α-aluminum(III) oxide in R-3c, carbon dopant on an oxygen site (C<sub>O</sub>), spin-1/2 center with charge -1 and roughly C2 symmetry; HSE06; net spin magnetization summed over all Al sites: 0.11 electrons; net spin magnetization summed over all C sites: 0.73 electrons; net spin magnetization summed over all O sites: 0.16 electrons